* CHNH(a) → CH(a) + NH(a) on the ruthenium (10-11) surface: RPBE//rev-vdW-DF2 energy barrier for the surface reaction from the adsorbed initial state 1.06 eV
* freestanding (111)-oriented ZrO2 thin film 5 cation layers thick, cut from the ferroelectric orthorhombic Pca2_1 phase, polar axis c, with 1 × (F⁻ added on the positive face and H⁺ added on the negative face) per 46 Å² cell: one-shot HSE06 on r2SCAN+rVV10 orbitals and geometries (remark: this method missed its lab check; sensitive to the arrangement of H; the k-mesh can miss a band edge) bulk-based ionization potential (IP) of the positive polar face 8.33 eV, IP (bulk VBM, P⁻ surface) 7.20 eV
* amorphous indium gallium zinc oxide (In:Ga:Zn = 3:2:1 in atomic ratio) with interstitial hydrogen, mean over 4 sites with 2 In around the hydroxyl's O, Fermi level at the conduction band minimum, against ½H2: HSE (remark: a learned potential made the glass; not checked against measurements) formation energy at charge +1 -0.70 eV
* cubic calcium difluoride, P_F: DD-RSH-CAM (remark: an unsure finite-size correction; the carriers may be the host's own; a charge may not be stable; the host's gap may be too wide) (4+/6+) charge transition level above the VBM 5.16 eV, (4+/6+) charge transition level below the CBM 8.18 eV
* fluorine-on-oxygen substitutional defect in amorphous indium-gallium-zinc oxide (In:Ga:Zn molar ratio of 1:4:1), at an O site originally bonded to Ga at 1.85 Å, Ga at 1.90 Å, Ga at 2.13 Å, Zn at 2.20 Å, Fermi level at the conduction band minimum, against ½F2 and ½O2: r²SCAN (remark: a learned potential made the glass; not checked against measurements; one site in one model; in a larger cell the conduction band may take its electrons) formation energy at charge -1 1.04 eV
* isolated GaN(0001) slab of 4 cation planes built from the P6_3mc wurtzite phase, 2×2 cell, with 3 × (OH⁻ added on the positive face and H⁺ added on the negative face) per 35 Å² cell: one-shot HSE06 on r2SCAN+rVV10 orbitals and geometries (remark: not checked against measurements; sensitive to the arrangement of H; the k-mesh can miss a band edge) ionization potential E_vac − E_VBM at the positively polarized surface 5.69 eV, ionization energy of the negative polar surface 5.00 eV, electron affinity (positive polarization face) 2.54 eV, electron affinity E_vac − E_C on the side with negative bound polarization charge 1.85 eV, theoretical VBM–CBM gap (counting any surface states) 3.15 eV
* α-quartz silicon(IV) oxide (space group P3221, No. 154), Cd_Si, net spin 1 μB at charge -1 and 0 μB at charge -2: HISS (remark: such values missed their lab check) PL FWHM (0 K, electron capture, initial charge -1) 0.60 eV
* Al0.67Sc0.33N (wurtzite), Y content 8.33% of cation sites, stress-free, one quasi-random Al28Sc16Y4N48 cell, single domain: GGA-PBEsol (remark: the same calculation in r2SCAN+rVV10 missed its lab check) d33 37.2 pm/V, d31 -13.7 pm/V, d15 -3.0 pm/V, film piezoelectric modulus d33,f under substrate clamping, along c 16.28 pm/V
* TiO2:Mg (rutile, 1 Mg_Ti + 1 V_O in 8 f.u.), lowest arrangement found, (001) film at +2% biaxial strain, space group Cm: r2SCAN+rVV10 (remark: not checked against measurements) average bond length at the Mg sites 2.007 Å, shortest Mg bond length 1.962 Å, ECN of Mg 5, largest deviation of Mg from its ideal lattice site 0.14 Å, average bond length at the Ti sites 1.937 Å, shortest Ti bond length 1.732 Å
* *MoF5 + *SiH3 → *MoF4 + *SiH3F on Si-terminated Mo3Si(110): harmonic transition-state theory on optB88-vdW//rev-vdW-DF2 (remark: the same calculation in rev-vdW-DF2 missed its lab check on barriers; a bond is so stretched that an adsorbate may be little more than its pieces) log10(k_rev/s⁻¹) at 300 °C, per site at unit coverages -1.2
* uncovered (111) face of CoSi2 with a terminal silicon–cobalt–silicon trilayer, surface Co atom (bonded to 7 Si, and to Br of the adsorbate; 0.5 Å below the adsorbate-free surface's top heavy atom) beside reacted HBr (split into Br (on Co and Si) and H (on Co)), coverage 0.91 per nm²: PBEsol ΔSCF on r2SCAN+rVV10 geometries (remark: its lab check passed, but had no case like this; other products may be lower) Co 2p3/2 binding energy shift relative to the substrate peak -0.31 eV
* α-PbO2-type TiO2 with 1 Zn for Ti and 1 O vacancy in 12 formula units, lowest arrangement found, stress-free: LDA (remark: the same calculation in r2SCAN+rVV10 missed its lab check; these methods wrongly put other TiO2 phases below rutile; the α-PbO2-type cell's phonons weren't tested) ΔE vs. rutile -4.2 meV per formula unit
* oxygen vacancy (V_O) close to the interface between amorphous SiO2 and amorphous InGaZnO4, 2.2 Å into the amorphous InGaZnO4 from interface 1, total charge 0, reaction: the O vacancy + H2 → 2 H on its cations: r2SCAN + transition-state theory with a kT/h prefactor (remark: one path at one site in one model; may include a change elsewhere in the stack; not checked against measurements) log10 of the forward rate constant (s⁻¹) from the ZPE-corrected barrier at 125 °C 5.5, log10 of the forward rate constant (s⁻¹) from the ZPE-corrected barrier at 400 °C 8.7, log10 of the reverse-reaction rate per second with zero-point vibrational energy correction, 125 °C 4.5, log10 of the reverse-reaction rate per second with zero-point vibrational energy correction, 400 °C 8.2
* interfacial Th in coherently matched Ir(111)/Ru(0001), one solute atom per 0.77 nm², matched at 1:1 surface cells, rotated by 0°, Ru strained by 0.5% and 0.5%: r²SCAN (remark: this method missed its lab check; an idealized interface, with no sites tried inside the Ru; the conductor would break within itself first) change in ideal work of separation per segregant atom, Rice-Wang thermodynamic model, segregant on the Ru fracture surface (negative if embrittling) -2.68 eV, change in work of separation per area for cleavage that leaves the solute on ruthenium -0.56 J m⁻²
* zinc-blende GeSi, Fe_i, an ordered alloy, charge 0, spin 1, about Td symmetry, nucleus: Si with 4 Ge at 2.39 to 2.40 Å, 4.61 Å from the atom with the most spin, mean of 12 alike: HSE Voronoi spin population of the atom 0.001 electrons, s-orbital spin population in the atom's PAW sphere 0.001 electrons, integrated p spin density inside the atomic PAW sphere 0.002 electrons, d-orbital spin population in the atom's PAW sphere -0.001 electrons
* rutile-phase TiO2 doped substitutionally with 1 Y in place of Ti and interstitially with 1 H per 16 formula units, lowest arrangement found, stress-free, space group P1, the ideal rutile cell's axes a ≤ b: PBEsol on r2SCAN+rVV10 geometries (remark: not checked against measurements; the rutile cell can't hold a distortion that may lower it) mean Z*_aa(Ti) 5.96 e, average Born dynamical charge of Ti along b 6.04 e, average Born effective charge of Ti along the c axis 7.29 e, mean Z*_aa(Y) 4.42 e, average Born dynamical charge of Y along b 4.50 e, average Born effective charge of Y along the c axis 4.84 e
* gas-phase dissociative ionization e⁻ + InMe2(NCO) → InMe(NCO)⁺ + CH3 + 2 e⁻: ωB97M-V//ωB97X-D3(BJ) (remark: not checked against measurements) thermochemical threshold at 0 K 9.65 eV
* ZnF2(110) with one added ZnF2 unit, reaction Zn* + 2 F* + SiCl4(g) → ZnFCl(g) + SiFCl3(g) at the added Zn atom (originally bonded to 5 F), 1.65 nm² cell: r2SCAN+rVV10 (remark: this method missed its lab check on which materials etch) total reaction energy per atom removed 1.35 eV
* CH3C(CH2)CH3(ads) on Mo(111): RPBE//rev-vdW-DF2 (remark: the same calculation in rev-vdW-DF2 missed its lab check) E_ads (negative if bound) -0.14 eV, energy of formation from CH4(g) and H2(g) 3.53 eV
* monoclinic HfO2 of space group P21/c doped with V at a 3.12% cation-site fraction and N at a 1.56% anion-site fraction, stress-free, one quasi-random Hf31VO63N cell: r2SCAN+rVV10 monoclinic β angle 99.3 °, volume per cation site 34.13 Å³
* bare (110) surface of rutile TiO2, etch step COF2(g) → COF (on 1 O) + F (on 1 Ti) (COF2 breaking its C-F bond), 1.15 nm² cell: transition-state theory on HSE06-D3(BJ)//r2SCAN+rVV10 (remark: not checked against measurements; sensitive to the slab's thickness) lg(r/s⁻¹) per free surface site at 25 °C, starting from the gas at a pressure of 1 Torr -3.9, lg(r/s⁻¹) per free surface site at 250 °C, starting from the gas at a pressure of 1 Torr -1.8, lg(r/s⁻¹) per free surface site at 600 °C, starting from the gas at a pressure of 1 Torr -0.5, log10 of the rate constant (s⁻¹) from the adsorbed state at 25 °C -2.6, log10 of the rate constant (s⁻¹) from the adsorbed state at 250 °C 3.7, log10 of the rate constant (s⁻¹) from the adsorbed state at 600 °C 7.0
* a (100) superlattice of rutile TiO2 and SiO2, 1 and 1 cation planes in turn, stress-free, space group Cmmm: GGA-PBEsol (remark: not checked against measurements) lowest zone-center optical phonon frequency of the 12-atom cell without LO-TO splitting 71 cm-1, maximum zone-center optical frequency ω_max for the 12-atom cell excluding LO-TO splitting 848 cm-1
* Ga in place of one Co atom in the top plane of the ferromagnetic Co(0001) surface: BEEF-vdW on rescaled rev-vdW-DF2 geometries (remark: the same calculation in rev-vdW-DF2 missed its lab check on pure metals) Ga-for-Co substitutional energy with μ(Ga) = E(GaH3, gas) − (3/2)E(H2, gas) and μ(Co) = E(FM bulk Co) per atom -2.46 eV, energy of segregation from the corresponding site 4.0 Å deep to this site (negative if favorable) -0.84 eV
* freestanding (111)-oriented HfO2 thin film 4 cation layers thick, cut from the ferroelectric orthorhombic Pca2_1 phase, polar axis c, with 4 H2O taken up on each face and 1 × (H⁺ taken off on the positive face and H⁺ added on the negative face) per 45 Å² cell: one-shot HSE06 on r2SCAN+rVV10 orbitals and geometries (remark: not checked against measurements; some molecules are loosely bound and turn easily; sensitive to the arrangement of H; the k-mesh can miss a band edge) ionization potential E_vac − E_VBM at the positively polarized surface 6.94 eV, ionization energy of the negative polar surface 6.00 eV
* amorphous Al2O3 with 7.2 OH per nm², Ge2H6 adsorbed, 1.11 nm² cell: rev-vdW-DF2//r2SCAN+rVV10 (remark: not checked against measurements; includes a surface proton's move; one patch of a glass that a learned potential made; the slab has a lower form) adsorption energy for molecular (undissociated) adsorption, negative if favorable -0.52 eV
* Cu2ScSi2 (space group I4/mmm, No. 139), averaged over orientations, single crystal with fully diffuse surfaces: PBEsol + a Boltzmann size-effect model (remark: not checked against measurements; its bulk resistivity comes from a calculation that missed its lab check) resistivity of a 5 nm wide square wire at 295 K 43.5 uOhm cm, resistivity of a 10 nm wide square wire at 295 K 26.5 uOhm cm, resistivity of a 20 nm wide square wire at 295 K 17.8 uOhm cm, resistivity of a 50 nm wide square wire at 295 K 12.6 uOhm cm
* a free-standing (-111) film of 6 cation layers cut from monoclinic (P21/c) HfO2, bare, doped with 2 La for Hf and 1 O vacancy per 44 Å² cell, dopants in the second cation layer: r2SCAN on r2SCAN+rVV10 geometries (remark: not checked against measurements) solution energy (hexagonal La2O3 consumed, monoclinic HfO2 formed) 0.877 eV per La, vacuum-level step change ΔΔE_vac (doped minus undoped, dopant side minus opposite side) -0.84 eV
* amorphous InGaZnO_x (In/Ga/Zn molar ratio 1/1/4), In atom (neighbours O at 2.08, 2.10, 2.12, 2.16 and 2.36 Å; H at 2.41 Å; nearest metal Ga at 3.06 Å; 2.41 Å from the defect) at interstitial H (charge 0; as H on metal; nearest metals Zn at 1.8 Å, Zn at 2.0 Å, In at 2.4 Å, Zn at 2.6 Å and In at 3.0 Å): HSE06 on r2SCAN geometries (remark: a learned potential made the glass; the structure isn't a minimum in HSE06; this method's Ga and In couplings were 30 to 70% too small in two measured radicals; the isotropic part lacks core polarization; this form is never the stable one in HSE06) Fermi contact term for ¹¹⁵In -105 MHz, principal ¹¹⁵In hyperfine coupling constant of least magnitude -100 MHz, principal value of A(¹¹⁵In) with the second-largest magnitude -107 MHz, ¹¹⁵In hyperfine interaction along the principal axis of strongest coupling -108 MHz
* gas-phase dissociation Hf(NMe2)(OH)2 → Hf(NMe2)(OH) + OH: ωB97M-V//ωB97X-D3(BJ) (remark: not checked against measurements) bond dissociation energy D_0 5.41 eV
* gaseous ZrF⁻, triplet, anion of: zirconium monofluoride: B2GP-PLYP-D3(BJ)//ωB97X-D3(BJ) (remark: the singlet is spin-contaminated, so the true gap is probably about twice this; spin-contaminated) triplet-to-singlet electronic energy change 0.23 eV
* free pair of neutral scandium and lead atoms, lowest electronic state found, spin-unrestricted: scalar-relativistic Hartree-Fock (remark: unlike r2SCAN's) net unpaired electron count at an internuclear distance of 0.4 Å 3, net unpaired electron count at an internuclear distance of 0.5 Å 3, net unpaired electron count at an internuclear distance of 0.6 Å 3, net unpaired electron count at an internuclear distance of 1.2 Å 3, net unpaired electron count at an internuclear distance of 1.3 Å 3, net unpaired electron count at an internuclear distance of 1.4 Å 3
* the reaction Al(CH3CH(CH2)CH3)2I* → Al(CH3CH(CH2)CH3)I* + CH3CH(CH2)CH3* on Al-terminated Al3Ti(110): rev-vdW-DF2 (remark: this method missed its lab check; no saddle, as the path falls straight to the products; the top lies below the separated reactants or products) activation energy along the proposed path, from the adsorbed reactant -0.08 eV, highest energy on the proposed pathway, relative to the vapor-phase reactant -1.56 eV